According to r2SCAN+U, Ba2InWO6 (I4/mmm) has a nearest neighbours (W–O) of 1.91 Å, a nearest neighbours (In–O) of 2.15 Å and a nearest neighbours (Ba–O) of 2.92 Å.
According to r2SCAN, Ge2Hf2PdZn (Pmc21, no. 26) has a nearest neighbours (Zn–Ge) of 2.51 Å, a nearest neighbours (Pd–Ge) of 2.52 Å and a nearest neighbours (Hf–Ge) of 2.76 Å.
According to r2SCAN, ordered Hf0.25Ti0.75Fe (P4/mmm, no. 123) has a nearest neighbours (Ti–Fe) of 2.56 Å and a nearest neighbours (Hf–Fe) of 2.61 Å.
At the r2SCAN level, La8O8Po3Se (P4/mmm, no. 123) shows a nearest neighbours (La–O) of 2.39 Å, a nearest neighbours (La–Se) of 3.51 Å and a nearest neighbours (La–Po) of 3.63 Å.
According to r2SCAN, Ge3LiSr2 (Pnnm, no. 58) has a nearest neighbours (Ge–Ge) of 2.47 Å, a nearest neighbours (Li–Ge) of 2.79 Å and a nearest neighbours (Sr–Ge) of 3.10 Å.
At the r2SCAN level, CsF6K2Sb (R3, no. 146) shows a nearest neighbours (Sb–F) of 2.04 Å, a nearest neighbours (K–F) of 2.55 Å and a nearest neighbours (Cs–F) of 2.92 Å.
At the r2SCAN level, YFeC2 (Amm2) shows a nearest neighbours (C–C) of 1.41 Å, a nearest neighbours (Fe–C) of 1.91 Å and a nearest neighbours (Y–C) of 2.60 Å.
At the r2SCAN+rVV10 level, AuCsS2Zn (Cmme, no. 67) shows a nearest neighbours (Au–S) of 2.33 Å, a nearest neighbours (Zn–S) of 2.37 Å and a nearest neighbours (Cs–S) of 3.56 Å.
At the r2SCAN level, CuHfInZr (P4mm, no. 99) shows a nearest neighbours (Hf–Cu) of 2.78 Å, a nearest neighbours (Zr–Cu) of 2.85 Å and a nearest neighbours (In–In) of 3.11 Å.
At the r2SCAN level, Ba6MgZn2 (Immm, no. 71) shows a nearest neighbours (Zn–Zn) of 2.56 Å, a nearest neighbours (Ba–Zn) of 3.42 Å and a nearest neighbours (Ba–Mg) of 3.70 Å.
According to r2SCAN, SrMgNiGe2 (I-4m2) has a nearest neighbours (Mg–Ge) of 2.57 Å, a nearest neighbours (Ni–Ge) of 2.57 Å and a nearest neighbours (Sr–Ge) of 3.28 Å.
According to r2SCAN, Ag6Ge2O7 (P21, no. 4) has a nearest neighbours (Ge–O) of 1.74 Å and a nearest neighbours (Ag–O) of 2.15 Å.